Relaxed structures from a DFT study of ZrCp(NMe2)3 adsorbed on hydroxylated β-Ga2O3(010), with 5.8 terminal OH and 5.8 bridging OH per nm²

They can include metastable forms and reference structures, such as a clean host or a free molecule. Learned potentials proposed many of the starting structures, and made any amorphous part.

A slab (C11Ga48H55N3O88Zr), relaxed in r2SCAN+rVV10 with the first 64 atoms held:
206
Lattice="11.595 0 0 -2.9132 11.8541 0 0 0 36" pbc="T T F"
H 0.086 2.013 5
H 5.877 2.017 5.003
H 3.481 5.823 5.08
H 9.279 5.826 5.08
H 0.776 6.104 5.14
H 6.575 6.106 5.142
H 3.143 9.469 5.338
H 8.938 9.467 5.337
O 2.661 6.245 5.365
O 8.458 6.245 5.366
O -0.102 5.953 5.536
O 5.697 5.956 5.538
O 2.764 10.25 5.752
O 8.56 10.249 5.751
O -0.211 1.915 5.909
O 5.583 1.913 5.912
H -0.789 7.461 6.334
H 5.008 7.463 6.335
H 4.661 0.448 6.402
H 10.461 0.448 6.402
H -1.98 11.414 6.382
H 3.818 11.414 6.382
H 4.384 3.201 6.571
H 10.173 3.206 6.567
Ga 0.117 4.928 7.009
Ga 5.914 4.929 7.009
Ga 2.827 6.977 6.999
Ga 8.624 6.977 7
O 1.466 0.061 7.066
O 7.263 0.061 7.067
O -1.32 7.886 7.054
O 4.476 7.888 7.054
O 1.3 11.826 7.138
O 7.098 11.827 7.137
O 1.547 3.789 7.156
O 7.344 3.789 7.156
O 4.306 3.982 7.152
O 10.102 3.982 7.155
O 1.374 8.075 7.207
O 7.172 8.075 7.207
Ga 1.709 9.922 7.244
Ga 7.506 9.922 7.244
Ga 1.116 1.959 7.26
Ga 6.912 1.959 7.261
Ga 2.921 4.041 8.534
Ga 8.717 4.042 8.535
Ga 4.236 1.048 8.644
Ga 10.034 1.049 8.644
O 2.686 2.036 8.598
O 8.483 2.036 8.598
O 0.06 5.902 8.586
O 5.857 5.903 8.587
O 2.857 5.961 8.554
O 8.654 5.961 8.554
Ga -0.029 7.827 8.558
Ga 5.768 7.827 8.558
O 0.17 9.835 8.603
O 5.967 9.835 8.604
Ga -1.381 10.825 8.586
Ga 4.416 10.825 8.587
O 2.834 9.941 8.747
O 8.632 9.941 8.747
O 0.025 1.931 8.768
O 5.823 1.93 8.769
O 4.152 3.975 10.043
O 9.947 3.981 10.049
O -1.294 7.881 10.039
O 4.503 7.884 10.034
O 1.539 3.844 10.132
O 7.338 3.847 10.136
Ga -0.035 4.839 10.07
Ga 5.761 4.837 10.069
Ga 2.897 7.007 10.067
Ga 8.694 7.002 10.073
O 1.33 8.018 10.141
O 7.128 8.016 10.138
O 4.275 0.048 10.189
O 10.072 0.049 10.189
Ga 1.327 1.866 10.221
Ga 7.127 1.868 10.222
Ga 1.55 9.994 10.215
Ga 7.347 9.994 10.213
O -1.402 11.812 10.158
O 4.395 11.812 10.16
Ga 2.985 4.036 11.556
Ga 8.782 4.042 11.566
O 0.047 5.906 11.57
O 5.848 5.907 11.567
O 2.807 5.953 11.575
O 8.612 5.96 11.592
Ga -0.131 7.822 11.565
Ga 5.671 7.822 11.557
O 5.887 9.802 11.65
Ga 4.354 1.06 11.736
Ga 10.147 1.061 11.736
O 0.171 1.914 11.744
O 5.97 1.918 11.745
O 2.777 2.055 11.66
O 8.572 2.061 11.662
O 0.089 9.801 11.652
O 8.505 9.937 11.747
Ga -1.48 10.814 11.715
Ga 4.32 10.816 11.719
O 2.704 9.948 11.753
O 4.296 4.016 12.988
O 10.089 4.006 13.001
O -1.419 7.849 13.022
O 4.367 7.846 12.992
Ga 0.082 4.892 13.087
Ga 5.88 4.911 13.095
Ga 2.789 6.944 13.118
Ga 8.593 6.956 13.136
O 1.632 3.902 13.16
O 7.43 3.918 13.186
O 1.245 7.949 13.166
O 7.037 7.941 13.16
Ga 7.242 9.948 13.234
Ga 1.441 9.956 13.238
O 4.262 0.028 13.261
O 10.061 0.02 13.254
Ga 1.407 1.896 13.261
Ga 7.204 1.903 13.264
O -1.436 11.826 13.269
O 4.357 11.83 13.273
Ga 3.213 3.997 14.509
Ga 9.022 3.982 14.53
Ga -0.301 7.846 14.53
Ga 5.457 7.849 14.517
O 2.785 2.169 14.637
O 8.592 2.154 14.623
O 0.101 5.954 14.609
O 5.891 5.977 14.631
O 0.041 9.692 14.594
O 5.831 9.685 14.585
O 0.029 1.956 14.652
O 5.82 1.98 14.65
O 2.83 5.873 14.65
O 8.668 5.886 14.675
Ga 4.214 1.033 14.818
Ga 10.015 1.014 14.819
O 2.735 9.909 14.775
O 8.536 9.886 14.754
Ga -1.407 10.798 14.812
Ga 4.401 10.81 14.819
H 5.677 2.818 15.144
H -0.059 2.752 15.215
H 5.379 5.438 15.302
H -0.34 5.452 15.337
H 3.354 6.418 15.325
H 9.216 6.396 15.345
H 8.001 10.316 15.467
H 2.201 10.364 15.474
O 10.381 4.032 15.848
O 4.587 4.066 15.789
O 4.243 7.603 15.924
O -1.361 7.524 16.03
H 3.651 8.364 15.988
O 4.442 0.018 16.299
H 7.249 4.652 16.329
O 7.323 11.832 16.284
H -1.798 8.308 16.376
O -1.23 11.535 16.445
O 4.574 11.532 16.456
H 0.869 0.119 16.721
H 6.675 0.117 16.735
H 10.043 3.97 16.748
H 0.648 11.705 16.682
H 6.447 11.693 16.688
H 4.4 4.128 16.761
H 7.546 6.953 16.92
H 6.475 8.364 17.036
H 6.143 2.377 17.254
C 7.464 4.172 17.276
H 2.275 4.911 17.427
C 7.042 7.622 17.617
H 2.967 2.583 17.789
C 6.845 3.006 17.782
H 3.286 6.226 18.034
H 8.901 5.597 18.224
H 7.81 8.183 18.174
C 8.308 4.696 18.292
C 2.9 5.234 18.278
N 3.99 4.298 18.521
N 6.161 6.895 18.503
H 4.633 8.353 18.5
C 3.478 2.947 18.695
H 4.284 2.245 18.919
C 7.289 2.817 19.108
Zr 5.896 4.962 19.128
H 2.232 5.315 19.147
C 5.278 7.818 19.208
C 8.196 3.858 19.423
H 2.75 2.896 19.518
H 6.995 2.014 19.769
H 5.852 8.564 19.777
H 4.637 7.285 19.919
H 8.698 3.997 20.369
N 5.675 5.11 21.174
H 7.183 6.565 21.305
H 4.207 3.629 21.395
C 4.875 4.241 22.006
C 6.574 5.93 21.955
H 5.492 3.564 22.617
H 7.259 5.324 22.57
H 6.024 6.593 22.64
H 4.248 4.82 22.701

A slab (C11Ga48H55N3O88Zr), relaxed in r2SCAN+rVV10 with the first 64 atoms held:
206
Lattice="11.595 0 0 -2.9132 11.8541 0 0 0 36" pbc="T T F"
H 0.086 2.013 5
H 5.877 2.017 5.003
H 3.481 5.823 5.08
H 9.279 5.826 5.08
H 0.776 6.104 5.14
H 6.575 6.106 5.142
H 3.143 9.469 5.338
H 8.938 9.467 5.337
O 2.661 6.245 5.365
O 8.458 6.245 5.366
O -0.102 5.953 5.536
O 5.697 5.956 5.538
O 2.764 10.25 5.752
O 8.56 10.249 5.751
O -0.211 1.915 5.909
O 5.583 1.913 5.912
H -0.789 7.461 6.334
H 5.008 7.463 6.335
H 4.661 0.448 6.402
H 10.461 0.448 6.402
H -1.98 11.414 6.382
H 3.818 11.414 6.382
H 4.384 3.201 6.571
H 10.173 3.206 6.567
Ga 0.117 4.928 7.009
Ga 5.914 4.929 7.009
Ga 2.827 6.977 6.999
Ga 8.624 6.977 7
O 1.466 0.061 7.066
O 7.263 0.061 7.067
O -1.32 7.886 7.054
O 4.476 7.888 7.054
O 1.3 11.826 7.138
O 7.098 11.827 7.137
O 1.547 3.789 7.156
O 7.344 3.789 7.156
O 4.306 3.982 7.152
O 10.102 3.982 7.155
O 1.374 8.075 7.207
O 7.172 8.075 7.207
Ga 1.709 9.922 7.244
Ga 7.506 9.922 7.244
Ga 1.116 1.959 7.26
Ga 6.912 1.959 7.261
Ga 2.921 4.041 8.534
Ga 8.717 4.042 8.535
Ga 4.236 1.048 8.644
Ga 10.034 1.049 8.644
O 2.686 2.036 8.598
O 8.483 2.036 8.598
O 0.06 5.902 8.586
O 5.857 5.903 8.587
O 2.857 5.961 8.554
O 8.654 5.961 8.554
Ga -0.029 7.827 8.558
Ga 5.768 7.827 8.558
O 0.17 9.835 8.603
O 5.967 9.835 8.604
Ga -1.381 10.825 8.586
Ga 4.416 10.825 8.587
O 2.834 9.941 8.747
O 8.632 9.941 8.747
O 0.025 1.931 8.768
O 5.823 1.93 8.769
O 4.147 3.973 10.047
O 9.949 3.975 10.046
O -1.292 7.883 10.036
O 4.502 7.884 10.039
O 1.54 3.838 10.138
O 7.34 3.847 10.129
Ga -0.034 4.834 10.064
Ga 5.76 4.831 10.063
Ga 2.897 7.002 10.076
Ga 8.695 7.006 10.072
O 1.33 8.017 10.143
O 7.126 8.019 10.136
O 4.277 0.045 10.185
O 10.069 0.052 10.19
Ga 1.332 1.86 10.223
Ga 7.133 1.868 10.216
Ga 1.549 9.993 10.217
Ga 7.347 9.996 10.203
O -1.398 11.806 10.17
O 4.395 11.814 10.156
Ga 2.984 4.037 11.564
Ga 8.782 4.049 11.56
O 0.062 5.899 11.56
O 5.835 5.901 11.557
O 2.814 5.959 11.595
O 8.614 5.966 11.59
Ga -0.126 7.817 11.562
Ga 5.668 7.815 11.562
O 5.881 9.808 11.648
Ga 4.361 1.059 11.729
Ga 10.15 1.058 11.742
O 5.976 1.918 11.737
O 2.779 2.045 11.664
O 8.578 2.057 11.657
O 0.089 9.803 11.667
O 2.705 9.941 11.749
O 8.496 9.961 11.735
Ga -1.478 10.817 11.742
Ga 4.31 10.82 11.715
O 0.186 1.888 11.758
O 4.299 4.006 12.995
O 10.098 3.998 12.991
O -1.397 7.829 13.005
O 4.376 7.852 13.019
O 7.441 3.926 13.146
Ga 0.093 4.878 13.071
Ga 5.883 4.9 13.078
Ga 2.794 6.958 13.14
Ga 8.597 6.97 13.138
O 7.019 7.927 13.133
O 4.266 0.024 13.245
Ga 7.215 1.907 13.25
O 1.651 3.894 13.164
O 1.248 7.959 13.175
Ga 1.447 9.956 13.25
Ga 7.21 9.962 13.198
O 10.067 0.037 13.282
Ga 1.425 1.881 13.27
O -1.446 11.799 13.339
O 4.37 11.829 13.271
Ga 3.222 3.986 14.511
Ga 9.012 4.028 14.506
Ga -0.302 7.832 14.532
Ga 5.497 7.84 14.524
O 5.82 2 14.613
O 2.802 2.151 14.634
O 8.571 2.197 14.62
O 0.149 5.933 14.583
O 5.911 5.95 14.609
O 0.042 9.69 14.647
O 5.862 9.688 14.601
O 8.595 9.721 14.556
O 0.045 1.973 14.657
O 2.868 5.881 14.673
O 8.67 5.907 14.677
Ga 4.238 1.01 14.815
Ga 10.006 1.075 14.818
O 2.743 9.893 14.756
Ga 4.401 10.788 14.807
Ga -1.441 10.729 14.855
H -0.033 2.765 15.224
H 5.778 2.761 15.218
H -0.319 5.469 15.315
H 5.446 5.451 15.326
H 9.252 6.437 15.348
H 3.403 6.391 15.352
H 8.147 9.553 15.397
H 2.215 10.373 15.457
O 10.348 4.032 15.852
O 4.548 4.066 15.865
O -1.366 7.436 15.968
O 4.432 7.528 16.019
O 1.568 11.773 16.209
O 10.169 0.259 16.419
H 3.99 8.313 16.354
O 4.571 11.517 16.448
O -1.832 11.278 16.578
H -2.78 11.592 16.575
H 6.646 0.079 16.698
H -1.676 8.109 16.661
H 7.605 8.08 16.706
H 6.364 11.847 16.72
H 10.047 4.037 16.764
H 4.242 4.12 16.774
H 3.839 0.057 17.037
H 7.546 9.843 17.042
H 1.717 1.65 17.157
H 0.391 9.582 17.183
H 3.346 2.304 17.337
C 7.797 8.866 17.465
C 2.549 1.746 17.854
H 0.88 8.031 17.86
N 9.159 8.81 17.962
H 1.924 9.481 18.028
C 0.886 9.115 18.051
H 8.955 6.717 18.214
N 3.034 0.444 18.28
H 7.047 8.682 18.251
H 2.231 2.376 18.701
Zr -1.319 10.619 18.698
H 4.918 1.269 18.776
C 9.266 7.608 18.782
H -1.301 7.453 19.112
H 10.672 0.588 19.171
C 4.12 0.655 19.227
N 0.223 9.452 19.295
H 1.644 11.558 19.532
H 8.622 7.653 19.677
C 11.335 0.03 19.818
H 7.438 9.889 19.94
H 3.79 1.185 20.136
C 8.255 10.536 20.219
H 1.338 1.505 20.305
C 0.933 0.511 20.41
H 0.898 7.771 20.366
C 0.871 8.869 20.437
H 1.914 9.208 20.524
C -2.241 10.18 21.027
C -1.399 11.313 21.145
H 0.349 9.135 21.355
H -2.068 9.208 21.463
H -0.467 11.363 21.687

A slab (C11Ga48H55N3O88Zr), relaxed in r2SCAN+rVV10 with the first 64 atoms held:
206
Lattice="11.595 0 0 -2.9132 11.8541 0 0 0 36" pbc="T T F"
H 0.086 2.013 5
H 5.877 2.017 5.003
H 3.481 5.823 5.08
H 9.279 5.826 5.08
H 0.776 6.104 5.14
H 6.575 6.106 5.142
H 3.143 9.469 5.338
H 8.938 9.467 5.337
O 2.661 6.245 5.365
O 8.458 6.245 5.366
O -0.102 5.953 5.536
O 5.697 5.956 5.538
O 2.764 10.25 5.752
O 8.56 10.249 5.751
O -0.211 1.915 5.909
O 5.583 1.913 5.912
H -0.789 7.461 6.334
H 5.008 7.463 6.335
H 4.661 0.448 6.402
H 10.461 0.448 6.402
H -1.98 11.414 6.382
H 3.818 11.414 6.382
H 4.384 3.201 6.571
H 10.173 3.206 6.567
Ga 0.117 4.928 7.009
Ga 5.914 4.929 7.009
Ga 2.827 6.977 6.999
Ga 8.624 6.977 7
O 1.466 0.061 7.066
O 7.263 0.061 7.067
O -1.32 7.886 7.054
O 4.476 7.888 7.054
O 1.3 11.826 7.138
O 7.098 11.827 7.137
O 1.547 3.789 7.156
O 7.344 3.789 7.156
O 4.306 3.982 7.152
O 10.102 3.982 7.155
O 1.374 8.075 7.207
O 7.172 8.075 7.207
Ga 1.709 9.922 7.244
Ga 7.506 9.922 7.244
Ga 1.116 1.959 7.26
Ga 6.912 1.959 7.261
Ga 2.921 4.041 8.534
Ga 8.717 4.042 8.535
Ga 4.236 1.048 8.644
Ga 10.034 1.049 8.644
O 2.686 2.036 8.598
O 8.483 2.036 8.598
O 0.06 5.902 8.586
O 5.857 5.903 8.587
O 2.857 5.961 8.554
O 8.654 5.961 8.554
Ga -0.029 7.827 8.558
Ga 5.768 7.827 8.558
O 0.17 9.835 8.603
O 5.967 9.835 8.604
Ga -1.381 10.825 8.586
Ga 4.416 10.825 8.587
O 2.834 9.941 8.747
O 8.632 9.941 8.747
O 0.025 1.931 8.768
O 5.823 1.93 8.769
O 4.149 3.977 10.045
O -1.293 7.878 10.041
O 4.502 7.884 10.038
O 1.54 3.846 10.135
O 7.339 3.848 10.134
O 9.947 3.98 10.051
Ga -0.036 4.838 10.07
Ga 5.762 4.835 10.065
Ga 2.897 7.003 10.073
Ga 8.694 7.001 10.074
O 1.329 8.013 10.139
O 7.128 8.016 10.139
O 4.274 0.046 10.188
O 10.075 0.048 10.188
Ga 1.328 1.869 10.222
Ga 7.13 1.869 10.219
Ga 1.55 9.991 10.211
Ga 7.349 9.993 10.213
O -1.402 11.814 10.158
O 4.397 11.814 10.157
Ga 2.983 4.041 11.56
Ga 8.785 4.041 11.571
O 0.049 5.899 11.573
O 5.847 5.908 11.558
O 2.814 5.96 11.592
O 8.612 5.959 11.594
Ga -0.127 7.815 11.565
Ga 5.67 7.822 11.56
O 0.091 9.797 11.65
O 5.89 9.8 11.649
Ga 4.353 1.063 11.731
Ga 10.151 1.065 11.732
O 0.173 1.922 11.749
O 5.97 1.92 11.739
O 2.776 2.057 11.661
O 8.574 2.059 11.655
O 2.709 9.938 11.743
O 8.509 9.939 11.746
Ga -1.476 10.815 11.714
Ga 4.32 10.813 11.712
O 4.292 4.01 12.986
O 10.086 4.011 13.014
O -1.413 7.846 13.023
O 4.381 7.852 13.017
Ga 0.081 4.891 13.095
Ga 5.882 4.895 13.073
Ga 2.802 6.953 13.139
Ga 8.6 6.952 13.14
O 4.265 0.022 13.25
O 10.069 0.026 13.25
O 1.639 3.909 13.179
O 7.435 3.911 13.172
O 1.246 7.939 13.163
O 7.049 7.947 13.164
Ga 1.443 9.949 13.225
Ga 7.248 9.956 13.231
Ga 1.413 1.899 13.265
Ga 7.204 1.901 13.256
O -1.433 11.828 13.268
O 4.358 11.828 13.265
Ga 3.227 3.989 14.52
Ga 9.01 3.991 14.544
Ga -0.298 7.844 14.534
Ga 5.505 7.849 14.521
O 5.822 1.98 14.646
O 2.794 2.16 14.637
O 8.595 2.154 14.606
O 0.112 5.953 14.619
O 5.896 5.957 14.593
O 0.048 9.691 14.591
O 5.846 9.697 14.585
O 0.039 1.953 14.668
O 2.866 5.887 14.683
O 8.658 5.888 14.681
O 2.745 9.873 14.733
Ga 4.226 1.02 14.809
Ga 10.019 1.02 14.813
O 8.542 9.898 14.751
Ga -1.397 10.798 14.808
Ga 4.395 10.792 14.799
H 5.633 2.834 15.112
H -0.06 2.754 15.223
H 5.393 5.428 15.273
H -0.341 5.453 15.342
H 3.4 6.391 15.362
H 9.185 6.393 15.368
H 2.208 10.277 15.452
H 8.005 10.318 15.466
O 4.618 4.044 15.78
O 10.369 4.033 15.858
O -1.358 7.532 16.03
O 4.466 7.536 16.031
O 4.442 0.004 16.292
O 7.29 11.844 16.287
H -1.77 8.322 16.392
H 4.051 8.324 16.394
O -1.214 11.524 16.448
O 4.502 11.523 16.445
H 0.913 0.164 16.71
H 7.107 2.363 16.657
H 6.818 5.065 16.677
H 0.641 11.691 16.662
H 6.409 11.686 16.669
H 3.627 11.827 16.723
H 4.503 3.938 16.768
H 10.047 4 16.767
C 7.528 3.056 17.37
C 7.394 4.473 17.371
H 2.441 3.205 17.68
H 3.15 5.556 17.688
H 5.545 1.022 18.317
C 8.376 2.699 18.447
H 3.442 1.987 18.474
C 3.117 3.027 18.534
N 4.253 3.935 18.508
C 8.135 4.978 18.459
C 3.802 5.321 18.543
H 4.649 6.012 18.488
H 8.673 1.693 18.702
H 8.22 6.019 18.733
C 8.738 3.883 19.128
C 5.731 0.637 19.328
H 3.692 11.825 19.274
H 2.514 3.145 19.447
Zr 6.152 3.548 19.4
H 3.231 5.546 19.457
H 4.852 0.026 19.579
H 9.355 3.939 20.012
N 5.915 1.719 20.273
N 6.308 4.774 21.025
H 8.155 5.755 21.116
H 4.361 3.98 21.27
H 7.076 0.608 21.645
C 6.178 1.243 21.61
C 7.21 5.707 21.653
H 6.783 6.72 21.686
C 5.049 4.69 21.75
H 4.538 5.661 21.795
H 5.341 0.639 21.99
H 6.33 2.082 22.29
H 7.424 5.414 22.691
H 5.201 4.34 22.781

A slab (C11Ga48H55N3O88Zr), relaxed in r2SCAN+rVV10 with the first 64 atoms held:
206
Lattice="11.595 0 0 -2.9132 11.8541 0 0 0 36" pbc="T T F"
H 0.086 2.013 5
H 5.877 2.017 5.003
H 3.481 5.823 5.08
H 9.279 5.826 5.08
H 0.776 6.104 5.14
H 6.575 6.106 5.142
H 3.143 9.469 5.338
H 8.938 9.467 5.337
O 2.661 6.245 5.365
O 8.458 6.245 5.366
O -0.102 5.953 5.536
O 5.697 5.956 5.538
O 2.764 10.25 5.752
O 8.56 10.249 5.751
O -0.211 1.915 5.909
O 5.583 1.913 5.912
H -0.789 7.461 6.334
H 5.008 7.463 6.335
H 4.661 0.448 6.402
H 10.461 0.448 6.402
H -1.98 11.414 6.382
H 3.818 11.414 6.382
H 4.384 3.201 6.571
H 10.173 3.206 6.567
Ga 0.117 4.928 7.009
Ga 5.914 4.929 7.009
Ga 2.827 6.977 6.999
Ga 8.624 6.977 7
O 1.466 0.061 7.066
O 7.263 0.061 7.067
O -1.32 7.886 7.054
O 4.476 7.888 7.054
O 1.3 11.826 7.138
O 7.098 11.827 7.137
O 1.547 3.789 7.156
O 7.344 3.789 7.156
O 4.306 3.982 7.152
O 10.102 3.982 7.155
O 1.374 8.075 7.207
O 7.172 8.075 7.207
Ga 1.709 9.922 7.244
Ga 7.506 9.922 7.244
Ga 1.116 1.959 7.26
Ga 6.912 1.959 7.261
Ga 2.921 4.041 8.534
Ga 8.717 4.042 8.535
Ga 4.236 1.048 8.644
Ga 10.034 1.049 8.644
O 2.686 2.036 8.598
O 8.483 2.036 8.598
O 0.06 5.902 8.586
O 5.857 5.903 8.587
O 2.857 5.961 8.554
O 8.654 5.961 8.554
Ga -0.029 7.827 8.558
Ga 5.768 7.827 8.558
O 0.17 9.835 8.603
O 5.967 9.835 8.604
Ga -1.381 10.825 8.586
Ga 4.416 10.825 8.587
O 2.834 9.941 8.747
O 8.632 9.941 8.747
O 0.025 1.931 8.768
O 5.823 1.93 8.769
O 4.15 3.977 10.044
O -1.294 7.879 10.04
O 4.502 7.884 10.036
O 1.54 3.846 10.135
O 7.339 3.847 10.135
O 9.946 3.979 10.05
Ga -0.037 4.838 10.069
Ga 5.762 4.835 10.066
Ga 2.897 7.003 10.072
Ga 8.694 7.002 10.073
O 1.329 8.014 10.139
O 7.128 8.017 10.139
O 4.274 0.048 10.188
O 10.074 0.049 10.189
Ga 1.327 1.868 10.223
Ga 7.129 1.869 10.221
Ga 1.55 9.992 10.211
Ga 7.348 9.995 10.213
O -1.402 11.814 10.158
O 4.397 11.813 10.159
Ga 2.984 4.041 11.56
Ga 8.784 4.04 11.57
O 0.047 5.9 11.572
O 5.848 5.909 11.559
O 2.81 5.958 11.589
O 8.612 5.959 11.591
Ga -0.128 7.817 11.564
Ga 5.669 7.824 11.559
O 0.09 9.799 11.648
Ga 4.354 1.062 11.733
Ga 10.15 1.065 11.735
O 0.173 1.921 11.749
O 5.97 1.919 11.742
O 2.776 2.058 11.663
O 8.573 2.059 11.659
O 5.888 9.802 11.65
O 2.708 9.941 11.744
O 8.507 9.942 11.748
Ga -1.476 10.815 11.715
Ga 4.319 10.817 11.717
O 4.292 4.016 12.986
O 10.087 4.007 13.01
O -1.417 7.85 13.019
O 4.376 7.849 13.01
Ga 0.081 4.891 13.092
Ga 5.883 4.901 13.076
Ga 2.796 6.952 13.134
Ga 8.598 6.955 13.133
O 1.637 3.905 13.178
O 7.434 3.914 13.175
O 1.242 7.941 13.159
O 7.045 7.949 13.162
Ga 1.443 9.949 13.226
Ga 7.245 9.957 13.234
O 4.264 0.022 13.251
O 10.064 0.027 13.253
Ga 1.412 1.898 13.267
Ga 7.202 1.903 13.263
O -1.433 11.828 13.268
O 4.356 11.829 13.273
Ga 3.225 3.993 14.518
Ga 9.015 3.99 14.543
Ga -0.303 7.845 14.53
Ga 5.492 7.849 14.517
O 5.812 1.988 14.643
O 2.796 2.163 14.644
O 8.589 2.158 14.619
O 0.109 5.957 14.613
O 5.9 5.964 14.601
O 0.043 9.69 14.59
O 5.84 9.693 14.588
O 0.037 1.947 14.668
O 2.852 5.885 14.675
O 8.667 5.891 14.672
O 2.743 9.869 14.734
Ga 4.224 1.016 14.812
Ga 10.012 1.021 14.817
O 8.538 9.9 14.757
Ga -1.4 10.8 14.809
Ga 4.391 10.794 14.81
H 5.63 2.841 15.109
H -0.057 2.747 15.225
H -0.34 5.448 15.334
H 5.383 5.425 15.271
H 3.382 6.391 15.357
H 9.197 6.401 15.355
H 2.205 10.289 15.447
H 7.999 10.326 15.468
O 10.389 4.03 15.845
O 4.618 4.073 15.777
O -1.369 7.534 16.026
O 4.426 7.539 16.015
H 3.982 8.327 16.344
O 1.546 11.825 16.274
O 7.283 11.837 16.285
H -1.801 8.326 16.362
O -1.212 11.535 16.444
H 7.057 5.039 16.465
O 4.49 11.512 16.46
H 0.911 0.164 16.71
H 0.668 11.666 16.666
H 6.406 11.695 16.681
H 3.614 11.818 16.734
H 6.803 2.364 16.815
H 4.5 4.02 16.771
H 10.067 4.042 16.754
C 7.513 4.444 17.244
C 7.361 3.044 17.44
H 3.162 2.288 17.598
H 2.423 4.63 17.704
H 5.736 6.747 17.962
C 8.376 4.939 18.257
H 4.65 1.812 18.413
H 8.691 5.965 18.374
C 3.802 2.5 18.469
N 4.25 3.888 18.485
C 3.114 4.793 18.549
H 3.442 5.833 18.51
C 8.107 2.685 18.577
C 5.891 7.204 18.946
H 6.793 7.834 18.888
H 8.188 1.686 18.979
C 8.73 3.852 19.087
H 5.032 7.872 19.105
Zr 6.161 4.277 19.341
H 3.218 2.247 19.367
H 2.524 4.651 19.468
H 9.357 3.909 19.965
N 5.985 6.205 19.992
N 6.257 3.223 21.086
H 4.328 4.084 21.221
H 8.083 2.225 21.308
C 6.19 6.794 21.294
H 7.106 7.405 21.322
H 5.354 7.454 21.568
C 7.126 2.334 21.815
C 4.986 3.4 21.774
H 6.68 1.334 21.926
H 4.448 2.45 21.891
H 6.278 6.018 22.055
H 7.321 2.713 22.829
H 5.128 3.833 22.775
